Computed values

At the r2SCAN meta-GGA level, L-Mg₂NF (300 K) shows a phonon frequency at which cumulative κ_lat reaches 50% of the total of 88 cm-1 and a phonon frequency at which cumulative κ_lat reaches 90% of the total of 267 cm-1.

According to r2SCAN and r2SCAN+rVV10, tetragonal Ag₂BeSnSe₄ (space group I-4) (remark: signs depend on the cell's orientation) has an ionic Pockels coefficient r41 of -1.65 pm/V, an ionic Pockels coefficient r63 of -0.89 pm/V, an ionic Pockels coefficient r13 of -0.11 pm/V and an ionic Pockels coefficient r51 of 0.14 pm/V.